Crystal	Case	Theory	Remark	IP_vert [eV]	Adiabatic IE [eV]	E(neutral) − E(anion) with both at the neutral equilibrium geometry [eV]	EA_ad [eV]	Anion vertical detachment energy [eV]
gaseous W(C2Me2)(CO)4	name: (2-butyne)tetracarbonyltungsten	ωB97M-V//ωB97X-D3(BJ)	not checked against measurements	7.44	7.18	0.45	0.84	1.84